DFT results

According to transition-state theory on rev-vdW-DF2//r2SCAN+rVV10, the reaction Ru(C6H6)(chd) → Ru(C6H6)* + chd (with further changes of bonds; Ru(C6H6)(chd) = (benzene)(1,3-cyclohexadiene)ruthenium) on methylated amorphous SiO₂ with 2.8 Si-CH₃/nm² and 1.4 OH/nm² (model of SiOCH) (1.45 nm² cell, gas at 10 Pa) (remark: this method missed its lab check on sticking probabilities; a lower path may exist; one patch of a glass that a learned potential made; other bonds change too; the slab may have a lower form; with estimated vibrations) has a log10 k_fwd (k_fwd in s⁻¹, adsorbed reactant) at 250 °C of -7.0.